Calculated properties

## rhombohedral FrReF6 (space group #166)
HSE06 results
calculated E_g^dir: 1.89 eV

## orthorhombic BaHgS2 (space group #26)
HSE06 results
calculated E_g^dir: 2.04 eV
calculated E_g^SOC: 1.95 eV
calculated minimum direct band gap with spin-orbit coupling: 2.01 eV

## orthorhombic PdCm2O4 (space group #64)
HSE06 results
calculated E_g^dir: 1.33 eV

## LuTiO3Cl (space group C2/m)
HSE06 results
calculated E_g^dir: 4.85 eV
calculated E_g^SOC: 4.77 eV

## Bi2ZnF8 (space group C2/m)
r²SCAN results
calculated E_g^dir: 5.24 eV
calculated E_g^SOC: 4.33 eV

## monoclinic CaSc2Se4 (space group #10)
HSE06 results
calculated E_g^dir: 1.53 eV
calculated E_g^SOC: 1.41 eV
calculated minimum direct band gap with spin-orbit coupling: 1.41 eV

## trigonal Tl2Zr(PO4)2 (space group #147)
r²SCAN results
calculated E_g^dir: 4.44 eV
calculated E_g^SOC: 4.23 eV

## C10H8N2Se (space group P-1)
HSE06 results
calculated E_g^dir: 4.00 eV
calculated E_g^SOC: 3.79 eV

## Na2CuPd2O6 (space group C2/m)
HSE06 results
calculated E_g^dir: 2.65 eV

## monoclinic Na2VOF4 (space group #15)
HSE06 results
calculated E_g^dir: 4.34 eV

## Ba2Mn2F11 (space group P32)
HSE06 results
calculated E_g^dir: 2.84 eV

## trigonal CdNiRhF6 (space group #163)
r²SCAN+U results
calculated E_g^dir: 0.94 eV

## cubic FrTlF3 (space group #225)
HSE06 results
calculated E_g^dir: 4.03 eV
calculated E_g^SOC: 3.42 eV
calculated minimum direct band gap with spin-orbit coupling: 4.01 eV

## rhombohedral Ga3VO7 (space group #160)
HSE06 results
calculated E_g^dir: 5.01 eV
calculated E_g^SOC: 4.99 eV

## monoclinic Na3Tm2ScTe6 (space group #12)
r²SCAN+rVV10 results
remark: 4f levels left out
calculated E_g^dir: 1.87 eV
calculated E_g^SOC: 0.96 eV
calculated minimum direct band gap with spin-orbit coupling: 1.57 eV

## PbCl2-type BaBrCl (space group Pnma)
HSE06 results
calculated E_g^dir: 5.61 eV
calculated E_g^SOC: 5.48 eV
calculated minimum direct band gap with spin-orbit coupling: 5.48 eV